compound, space group, case, method, remark, result
α-cristobalite SiO2(101) with 4.9 NH2 per nm², -, "etch step (*O)3Si(NH2) + HF(g) → (*O)3SiF + NH3(g) (HF replacing NH2), A_cell = 1.63 nm²", transition-state theory on HSE06-D3(BJ)//r2SCAN+rVV10 with a ωB97M-V cluster correction, "r2SCAN+rVV10 missed its lab check on barriers; the surface is metastable, as it has a lower form", "log10 of the rate of crossing the barrier in s⁻¹ (from the gas at 1 Torr, per free site, 25 °C) -4.4; log10 of the rate of crossing the barrier in s⁻¹ (from the gas at 1 Torr, per free site, 250 °C) -1.6; log10 of the rate of crossing the barrier in s⁻¹ (from the gas at 1 Torr, per free site, 600 °C) -0.1; log10 of the rate constant of crossing the barrier in s⁻¹ (from the adsorbed state, 25 °C) -3.7; log10 of the rate constant of crossing the barrier in s⁻¹ (from the adsorbed state, 250 °C) 3.1; log10 of the rate constant of crossing the barrier in s⁻¹ (from the adsorbed state, 600 °C) 6.8"
pristine (10-10)-oriented slab of wurtzite-phase ZnO, -, "C atom (bonded to 3 H and C) of intact adsorbed EtSH, adsorbed at a surface density of 0.75 × 10¹⁴ per cm²", r2SCAN ΔSCF on r2SCAN+rVV10 geometries, "not checked against measurements; at best metastable, as a reacted form is lower", core-level C 1s binding-energy shift (relative to C bonded to 3 H and C in gaseous EtSH) -0.18 eV; initial-state part of the C 1s shift (relative to C bonded to 3 H and C in gaseous EtSH) 1.15 eV; final-state (screening) part of the C 1s shift (relative to C bonded to 3 H and C in gaseous EtSH) -1.33 eV
"hydroxylated α-Al2O3(0001), with 15.3 bridging OH per nm²", -, "band of the bend of OH bonded to two Al (the 2nd highest in wavenumber of 3 such; 2 modes per cell) at the reacting site before the step O-H* + SiPh(OMe)3 → O-SiPh(OMe)2* + MeOH, 1.4 nm² cell", DFT (PBEsol), "not checked against measurements; less sure, as it couples to atoms that were held; rough, from few k-points", "infrared intensity (per cell, summed over both in-plane directions) 320 km/mol"
the reaction CH3CH2OH* → CH2CH2OH* + H* on Rh(111) precovered with 1.9 (Cp) per nm², -, 1.57 nm² cell, harmonic transition-state theory on rev-vdW-DF2, this method missed its lab check on clean surfaces' barriers, "log10 of the forward rate constant in s⁻¹ (200 °C) 6.0; log10 of the forward rate constant in s⁻¹ (300 °C) 7.1; log10 of the forward rate constant in s⁻¹ (400 °C) 7.8; log10 of the backward rate constant in s⁻¹ (300 °C, per site at unit coverages) 7.1"
WC (tungsten carbide), P-6m2, "vanadium diffusing by the vacancy mechanism, occupying the W lattice site, associated with a missing W atom", optB86b-vdW on r2SCAN geometries, not checked against measurements; activation energies built on it missed their lab check, migration barrier (within the (001) plane) 3.70 eV; upper bound on the migration barrier (in all three dimensions) 4.13 eV; top of the highest hop in which the guest moves (above the lowest guest-vacancy pair) 2.81 eV
Os, P63/mmc, scandium on an osmium site at an I2-type (0001) stacking fault, RPBE on r2SCAN geometries, not checked against measurements, "segregation energy (on the site nearest the fault plane, negative if bound) -0.673 eV"
Si2CN4, Aea2, Y substitutional on C, hybrid DFT (HSE06), -, "distance from the Y atom to its nearest neighbour, N (charge 0) 2.00 Å; displacement of the Y atom from the lattice site (charge 0) 1.73 Å; distance from the Y atom to its nearest neighbour, N (charge -1) 1.99 Å; displacement of the Y atom from the lattice site (charge -1) 1.80 Å"
monoclinic ZrO2, P21/c, "complex of an O vacancy defect and a Cl substitutional on O, charge +1, on the O site with 3 Zr at 2.05 to 2.16 Å, atom: Cl with 4 Zr at 2.48 to 2.72 Å and 7 O at 2.58 to 3.06 Å, part of the defect", HSE06 ΔSCF on r2SCAN geometries, "such values missed their lab check, which had only other elements", core-level Cl 2p binding-energy shift (relative to Cl on O's site at charge +1) 0.10 eV
tetragonal SrTiO3, I4/mcm, "Co on Ti's site, charge +1, spin 1, about C1 symmetry, nucleus: Ti with 6 O at 1.84 to 2.11 Å, 3.96 Å from the atom with the most spin", hybrid DFT (HSE06), "not checked against measurements; a lower, rearranged state exists; some of the distortion may be the host's own", quadrupole coupling eQVzz/h of ⁴⁷Ti 16.6 MHz; field-gradient asymmetry η 0.15
zinc blende Al0.75Sc0.25N with Ca on 2.08% of the cation sites and O on 2.08% of the anion sites, -, "stress-free, one quasi-random Al35Sc12CaN47O cell", r2SCAN+rVV10, -, effective coordination number of N 3.8; mean bond length of N 1.937 Å; effective coordination number of O 3.2; mean bond length of O 1.922 Å
m-HfO2(-111) chlorinated to 9.2 Cl per nm², -, "reaction Hf* + 4 Cl* + CF3COOH(g) → Hf vacancy + HfCl3(CF3COO)(g) + HCl(g) at a top Hf atom (originally bonded to 4 O and 3 Cl), 1.31 nm² slab cell", rev-vdW-DF2//r2SCAN+rVV10, r2SCAN+rVV10 missed its lab check on which materials etch; includes the strain of a crowded layer; may include a rearrangement of the surface, overall reaction energy per atom removed 0.98 eV
the fourth transition state in the aqueous cleavage of the Si-O bond of SiF3-OSi(OH)3 (a cluster model of SiO2) by F⁻, -, "2 further explicit waters, etchant at 1 mol/L, associative path; at this point: Si-O breaks", ωB97M-V/SMD//B3LYP-D4, -, Si-O Wiberg bond order (bond to the leaving group) 0.15; intrinsic atomic orbital charge on the central Si 2.01 e; intrinsic atomic orbital charge on the leaving O -0.89 e